First-principles data

Cs2KTiF6 (space group Fm-3m) by LDA -> magnetic moment per atom 0.10 μ_B/atom
Pd3Cd (space group Pm-3m) by BEEF-vdW -> atomic volume 16.9 Å³ per atom
BaSrHgGe (space group F-43m) by PET-OMAD-S (machine-learned potential) -> GH 20.47 GPa, E_Hill 50.90 GPa, second-order elastic constant C11 61.96 GPa, second-order elastic constant C12 18.65 GPa, second-order elastic constant C44 19.71 GPa, Hill-averaged Poisson ratio 0.244
CoNi5 (space group P-62m) by GGA-PBEsol -> density of electronic states g(E) within roughly 0.2 eV on either side of the Fermi level 1.509 states/eV per atom, degree of spin polarisation around EF -79.40 %, largest atomic spin magnetic moment 1.782 μB, magnetocrystalline anisotropy per atom (positive favours an easy axis over an easy plane) -0.003 meV/atom, Ku -0.049 MJ/m³, atomic orbital magnetic moment (most magnetic element) 0.072 μB